{"compound": "InGaZnO₄ in the amorphous phase", "system": "Ga atom (bonded to 5 O; 2.91 Å from the defect) at an O vacancy holding two H (charge +2; as one H on metal and a hydroxyl; the missing O was bonded to 2 In and 1 Zn; nearest metals In at 2.0 Å, In at 2.3 Å, Zn at 2.7 Å, Ga at 3.4 Å and Ga at 3.6 Å)", "method": "r²SCAN", "remark": "not checked against measurements; a learned potential made the glass; the structure isn't a minimum in HSE06; without the cell's charged background, about 0.2 eV higher per unit of positive charge; with the core hole its sign may differ", "Ga 1s BE shift (initial state only) vs. mean Ga BE of the defect-free film [eV]": 0.05, "initial-state contribution to the Ga 1s binding energy shift, referenced to the same atom with no defect present [eV]": 0.12}